DFT results

PBEsol predicts that a neutral Mn-on-Ni antisite (site 2 of 5) in MnNi14As (P4/mmm) (32-atom cell) has an electronic DOS in a window of about ±0.4 eV centered on the Fermi energy of 1.303 states/eV per atom, a spin polarization ratio near the Fermi energy of -28.47 %, a net spin magnetization integrated over the cell of 21.41 Bohr magnetons and a max. atomic spin moment ms of 3.097 Bohr magnetons.
HSE06 predicts that neutral antisite Ta on the Cu sublattice (TaCu) in Cu₂Pt₉Ta (P4/mmm) (24-atom cell) has an electronic DOS in a window of about ±0.4 eV centered on the Fermi energy of 0.526 states/eV per atom.
vdW-DF2 gives a neutral Mn-on-Ti antisite (next to 12 Mn and 4 Ti) in TiMn3 (P3m1) (36-atom cell) an electronic DOS in a window of about ±0.4 eV centered on the Fermi energy of 1.377 states/eV per atom, a spin polarization ratio near the Fermi energy of -2.27 %, a net spin magnetization integrated over the cell of 9.617 Bohr magnetons and a max. atomic spin moment ms of 2.315 Bohr magnetons.
optB88-vdW gives Ag substituting for Ir (site 2 of 3) in La2Ir5B4 (Fmmm) (1 in 15) an electronic DOS in a window of about ±0.4 eV centered on the Fermi energy of 0.366 states/eV per atom.
PBEsol predicts that rubidium hexachlorotechnetate (Fm3̄m) has an electronic DOS in a window of about ±0.4 eV centered on the Fermi energy of 0.844 states/eV per atom.
OFR2 predicts that a neutral missing As atom (VAs) in AsNi₂PRh₂ (P4mm) (24-atom cell) (remark: doubtful: the average over energy may be far from the value at the Fermi level itself, and can even change the other way) has an electronic DOS in a window of about ±0.4 eV centered on the Fermi energy of 0.781 states/eV per atom.
r2SCAN gives a Sb dopant on a Sn site (SbSn) (site 2 of 3) in La₂MgSn₈ (Cmmm) (1 in 24) an electronic DOS in a window of about ±0.4 eV centered on the Fermi energy of 0.519 states/eV per atom.
r2SCAN predicts that an Ag dopant on an Ir site (Ag_Ir) (site 2 of 2) in Ir₄MnV₃ (Cmmm) (1 in 16) (remark: doubtful) has an electronic DOS in a window of about ±0.4 eV centered on the Fermi energy of 0.723 states/eV per atom, a spin polarization ratio near the Fermi energy of -21.56 %, a net spin magnetization integrated over the cell of 1.184 Bohr magnetons and a max. atomic spin moment ms of 3.489 Bohr magnetons.
PBEsol predicts that Na substituting for Zr in Be17Zr2 (R-3m) (1 in 4) has an electronic DOS in a window of about ±0.4 eV centered on the Fermi energy of 0.178 states/eV per atom.
r2SCAN predicts that a neutral Se vacancy in Y6C3Se2 (C2/m) (33-atom cell) has an electronic DOS in a window of about ±0.4 eV centered on the Fermi energy of 0.433 states/eV per atom.
GFN1-xTB (tight binding) predicts that niobium(II) sulfide (P6̄m2) has an electronic DOS in a window of about ±0.4 eV centered on the Fermi energy of 1.635 states/eV per atom.
PBEsol gives a neutral missing Si atom (VSi) in CuSiY (P6̄m2) (36-atom cell) (remark: doubtful: it relaxed to a cell whose proportions differ from the given one's by over 8%) an electronic DOS in a window of about ±0.4 eV centered on the Fermi energy of 0.608 states/eV per atom.
LDA gives Pd2BiTe3 (P-3m1) an electronic DOS in a window of about ±0.4 eV centered on the Fermi energy of 0.497 states/eV per atom.
rev-vdW-DF2 gives an Al dopant on a Zn site (AlZn) in HfIr₂Zn (Fm3̄m) (1 in 8) (remark: doubtful) an electronic DOS in a window of about ±0.4 eV centered on the Fermi energy of 0.420 states/eV per atom.
HSE12 gives Y4Zn3Al (R-3m) an electronic DOS in a window of about ±0.4 eV centered on the Fermi energy of 0.517 states/eV per atom.
WC gives a C dopant on a N site (CN) (site 4 of 6) in Hf₃N₆NbTa₂ (P3m1) (1 in 24) an electronic DOS in a window of about ±0.4 eV centered on the Fermi energy of 0.292 states/eV per atom.
HSE06 gives a Cd dopant on an Au site (CdAu) (9-fold site) in Au₄SrZn₆ (P6̄m2) (25% Cd) an electronic DOS in a window of about ±0.4 eV centered on the Fermi energy of 0.317 states/eV per atom.
r2SCAN predicts that a neutral missing Si atom (VSi) in Al₃FeSi₂Zr₃ (P31m) (27-atom cell) has an electronic DOS in a window of about ±0.4 eV centered on the Fermi energy of 0.544 states/eV per atom.
r2SCAN+SOC predicts that ScHfN (P3m1) has an electronic DOS in a window of about ±0.4 eV centered on the Fermi energy of 0.661 states/eV per atom.
r2SCAN gives neutral antisite vanadium on the Hf sublattice (next to 12 Fe, 1 Hf and 3 V) in Fe₈Hf₃V (R3m) (36-atom cell) (remark: doubtful) an electronic DOS in a window of about ±0.4 eV centered on the Fermi energy of 0.668 states/eV per atom, a spin polarization ratio near the Fermi energy of -10.98 %, a net spin magnetization integrated over the cell of 44.59 Bohr magnetons and a max. atomic spin moment ms of 2.555 Bohr magnetons.
PBEsol gives Pt5Ge (C2/m) an electronic DOS in a window of about ±0.4 eV centered on the Fermi energy of 0.798 states/eV per atom.
r2SCAN+SOC predicts that a Ru dopant on a Nb site (RuNb) in Nb₄O₅ (P4₂/nmc) (1 in 16) has an electronic DOS in a window of about ±0.4 eV centered on the Fermi energy of 0.252 states/eV per atom.
PBEsol gives Ti2TaNbMo12 (I4/mmm) an electronic DOS in a window of about ±0.4 eV centered on the Fermi energy of 0.630 states/eV per atom and a ΔE_mix vs. P4/mmm TiNbMo₆ and P4/mmm TiTaMo₆ of -0.153 meV atom⁻¹.
PBEsol gives Al₅TiZn₂ (P1̄) an electronic DOS in a window of about ±0.4 eV centered on the Fermi energy of 0.361 states/eV per atom.